First-principles data

| crystal | theory | remark | result |
|---|---|---|---|
| Pmn2_1 Ag3PS4(010) covered by P6_3/mmc Tc(0001) | r2SCAN+rVV10 | this method failed a lab check: work of separation | work of separation 3.15 J/m2 |
| Pnma LaGaO3(001) covered by R-3c LaAlO3(10-14) | r2SCAN+rVV10 | - | work of separation 3.53 J/m2; minimum distance across the interface d_min 1.90 Å; interfacial dipole -0.144 eV |
| P4/mmm NbIr(101) covered by Fm-3m LaS(100) | r2SCAN+rVV10 | - | work of separation 1.91 J/m2; minimum distance across the interface d_min 2.76 Å; contact potential -2.33 eV |
| Fm-3m KCl(100) covered by Pnnm CaCl2(010) | r2SCAN+rVV10 | - | work of separation 0.182 J/m2; minimum distance across the interface d_min 2.82 Å; interfacial dipole 1.09 eV |
| Ima2 Ba2In2O5(100) covered by Fm-3m Al(100) | r2SCAN+rVV10 | this method failed a lab check: work of separation | work of separation 3.00 J/m2 |
| Pcca BiGaO3(001) covered by F-43m ZnS(100) | r2SCAN+rVV10 | - | work of separation 1.54 J/m2; minimum distance across the interface d_min 1.97 Å; interfacial dipole 1.25 eV |
| Pm-3m LaSn3(111) covered by R-3m Bi4Se3(0001) | r2SCAN+rVV10 | - | work of separation 0.675 J/m2; minimum distance across the interface d_min 2.86 Å; contact potential 1.65 eV |
| Rh(001) in contact with MgGa2O4(001) (spinel type) | r2SCAN+rVV10 | this method failed a lab check: a work of adhesion's change between two substrates | work of separation 1.35 J/m2; W_adh (upper limit 2 × metal surface energy) 1.35 J/m2; equilibrium wetting angle θeq 124 deg |